{"formula": "tetragonal AsNp2P", "sg": "No. 123", "xc": "HSE06", "remark": "doubtful: it includes the strain energy of another functional's geometry", "energy of mixing from NpAs and NpP in the Pm-3m structure [meV/atom]": 13.96}
{"formula": "Np4AsP3", "sg": "Im-3m", "xc": "LDA+SOC", "remark": "doubtful: it includes the strain energy of another functional's geometry", "energy of mixing from NpAs and NpP in the Pm-3m structure [meV/atom]": 14.01}